Task: estimate the r2SCAN+SOC result for KIn2 intermetallic [#74].
Answer: electronic density of states near the Fermi level (within about 0.2 eV) 0.558 states/eV per atom

Q: What does HSE give for HfZr3Cu2 [P4mm]?
A: The electronic density of states near the Fermi level (within about 0.2 eV) is 0.445 states/eV per atom.

Task: estimate the GGA-PBEsol result for Ga2InAsSb2 [#156] (under biaxial strain of -4.5% in the (10-10) plane).
Answer: electronic density of states near the Fermi level (within about 0.2 eV) 0.088 states/eV per atom, strain energy E_s 37.19 meV atom⁻¹ and average of the two in-plane principal stresses (tension taken as positive) -4.658 GPa

Task: estimate the r2SCAN-L result for PtLiZn intermetallic [#107] (in the unit cell of PtAuZn).
Answer: electronic density of states near the Fermi level (within about 0.2 eV) 0.270 states/eV per atom and average v_F 8.257 10⁵ m/s

Q: What does mBEEF give for ScIn3 intermetallic [#139] (in the unit cell of YIn3)?
A: The electronic density of states near the Fermi level (within about 0.2 eV) is 0.560 states/eV per atom and the average v_F is 7.133 10⁵ m/s.

Q: What does MS2 give for V3Cu [Cmmm] (on the lattice of V3Pd)?
A: The electronic density of states near the Fermi level (within about 0.2 eV) is 1.100 states/eV per atom and the average v_F is 2.654 10⁵ m/s.

Q: What does GGA-PBEsol give for Cu3AsS4 [#215] (under biaxial strain of +2.4% in the (001) plane, other dimensions fixed)?
A: The electronic density of states near the Fermi level (within about 0.2 eV) is 0.383 states/eV per atom, the strain energy E_s is 10.97 meV atom⁻¹ and the average of the two in-plane principal stresses (tension taken as positive) is 3.919 GPa.

Q: What does SCAN+rVV10 give for Pt5Pd intermetallic [#65]?
A: The electronic density of states near the Fermi level (within about 0.2 eV) is 1.664 states/eV per atom.

Q: What does r²SCAN give for MgSnZn3O5 [Imm2]?
A: The electronic density of states near the Fermi level (within about 0.2 eV) is 0.025 states/eV per atom.

Task: estimate the HSE result for ZrIrRhNi intermetallic [#47].
Answer: electronic density of states near the Fermi level (within about 0.2 eV) 0.621 states/eV per atom and average v_F 4.587 10⁵ m/s

Q: What does GGA-PBEsol give for titanium silicide (Ti3Si) [#223]?
A: The electronic density of states near the Fermi level (within about 0.2 eV) is 1.468 states/eV per atom.

Task: estimate the mBEEF result for calcium platinum indium nitride (Ca2PtInN) [#123].
Answer: electronic density of states near the Fermi level (within about 0.2 eV) 0.574 states/eV per atom